DFT results

Bi2O2Se in I4/mmm, +0.5% uniaxial strain along [001] by r2SCAN => theoretical minimum vertical band gap 1.792 eV